| compound | case | theory | remark | transition-state energy relative to the separated reactants [eV] | activation barrier from the adsorbed state [eV] | ΔE, separated reactants → adsorbed products [eV] |
|---|---|---|---|---|---|---|
| amorphous SiO2 film surface with an areal OH density of 4.1/nm² | reaction O-H* + Ru(dmbd)(CO)3 → O-Ru(CO)3(dmbd·H)* (Ru(dmbd)(CO)3 = tricarbonyl(2,3-dimethylbutadiene)ruthenium) at a full inhibitor layer of bis(dimethylamino)dimethylsilane (bound by SiMe2(NMe2)2 + H* → SiC4H12N* + C2H7N; 2.1 per nm²), 1.45 nm² surface unit cell | rev-vdW-DF2//r2SCAN+rVV10 | not checked against measurements; one patch of a glass that a learned potential made; the slab has a lower form | 2.14 | 2.82 | 0.79 |